Simulation summary

crystal, symmetry, system, method, remark, result
SnB2O3F2, P31m, excess electron self-trapped as a small polaron, r²SCAN+rVV10, -, trapping energy 0.71 eV; trap level below the conduction band edge 1.99 eV; lattice deformation energy 1.28 eV; hopping activation energy Ea 0.08 eV
BiTeI, P21/m, Te vacancy, r²SCAN+rVV10 with HSE06 band edges, further charges may be stable, "PL FWHM (300 K, hole capture, initial charge -2) 0.39 eV"
Sb8Se9S3, P-1, "v_Se defect, Wyckoff position 2i (0.02, 0.31, 0.79), at the chemical potential limit that most favours the defect", r²SCAN+rVV10 with HSE06 band edges, further charges may be stable, formation energy (EF = Eg/2) 0.87 eV
(31-1)-oriented Zn2Ti3O8 surface, C2/m, "top layer O, then O and Ti", r2SCAN meta-GGA, -, outward relaxation of surface O atoms relative to the slab center 0.01 Å
InVO4, Cmcm, In on V's site, HSE06 hybrid DFT, -, E(+3/+2) - E_VBM 0.52 eV; E_CBM - E(+3/+2) 4.19 eV; E(+2/+1) - E_VBM 1.81 eV; E_CBM - E(+2/+1) 2.90 eV
(010)-oriented La4CuO7 surface, C2/m, "top layer La4CuO7, then La4CuO7, from the bulk band edges", r2SCAN meta-GGA, -, EA 2.7 eV
CsTmS2, R-3m, "F on S's site, in the growth that favours it most", r²SCAN+rVV10 with HSE06 band edges, -, ΔEf(q = +1) with the Fermi energy at the VBM -1.91 eV; ΔEf(q = 0) with the Fermi energy at the VBM 1.05 eV
Ag2GeS3, Cmc21, H_i defect, DD-RSH-CAM, -, E(+1/−1) - E_VBM 1.59 eV; E_CBM - E(+1/−1) 0.47 eV
tetradymite-type Sb2Te2Se, -, -, r²SCAN+rVV10, -, E_form -0.2 eV per atom
Cd2ZnSe3, Imm2, Fe on Zn's site, HSE06 hybrid DFT, -, E(+1/0) - E_VBM 0.33 eV; E_CBM - E(+1/0) 1.38 eV
SrSiN2, P21/c, "Al_Si defect, growth conditions giving the lowest defect formation energy", r²SCAN with HSE06 band edges, further charges may be stable, formation energy (EF = Eg/2) 0.06 eV
tungstenite (WS2), P63/mmc, (N_S–v_W) defect complex, HSE06 hybrid DFT, N_S–v_W(-3) may not be converged; v_W(-3) may not be converged, binding energy of the complex (> 0 is attractive) for Fermi level at the conduction band minimum -1.08 eV
Ni2FePdO6, R3, -, r2SCAN meta-GGA, -, E_form -1.1 eV per atom
BaHfSi3O9, P-6c2, Hf_Si defect, r²SCAN with HSE06 band edges, -, E(+1/0) - E_VBM 0.95 eV; E_CBM - E(+1/0) 5.53 eV; E(0/−2) - E_VBM 5.92 eV; E_CBM - E(0/−2) 0.55 eV
CrIrTe4, C2/m, -, r²SCAN+rVV10, -, exfoliation energy 29.5 meV/Å^2; per-atom exfoliation energy 129 meV per atom; exfoliation energy without layer relaxation 41.2 meV/Å^2; exfoliation energy relative to a lower-energy bulk stacking 30.4 meV/Å^2; monolayer DOS at EF 0.43 per eV per atom
diamond cubic Si, Fd-3m, S on Si's site next to interstitial F, r2SCAN meta-GGA, -, E(+1/0) - E_VBM 0.73 eV
K3P6N11, P4132, K_i defect, r²SCAN with HSE06 band edges, -, number of unpaired spins in charge state +1 0.00; number of unpaired spins in charge state 0 1
double perovskite Ba2DySbO6, -, K_Ba defect, r²SCAN with HSE06 band edges, further charges may be stable; 4f levels left out, E(0/−1) - E_VBM 0.59 eV; E_CBM - E(0/−1) 5.04 eV
α-quartz SiO2, P3221, C on O's site next to Hf on Si's site, HSE06 hybrid DFT, C_O–Hf_Si(+1) may not be converged; the host may rearrange around C_O–Hf_Si(+1), net spin moment at charge +1 1 Bohr magnetons
(100)-oriented CdZnGe2P4 surface, I-4, "top layer 2 P, then CdZnGe2, from the bulk band edges", HSE06 hybrid DFT, -, ionization potential (IP) 5.6 eV
YBO2Se, Cmc21, "v_B^× defect, B-rich growth conditions", r2SCAN meta-GGA, -, unrelaxed E_form 10.97 eV
Rb2Hg2SnTe4, C2/m, La on Hg's site, HSE06 hybrid DFT, -, E(+1/0) - E_VBM 0.75 eV; E_CBM - E(+1/0) 0.00 eV
(100)-oriented LaGe surface, Cmcm, "top layer LaGe, then LaGe", r2SCAN meta-GGA, -, surface energy per unit area 1.3 J/m^2
zinc-blende InP, F-43m, C_i defect, r²SCAN+rVV10 with HSE06 band edges, -, number of unpaired spins in charge state +2 0.00; number of unpaired spins in charge state 0 2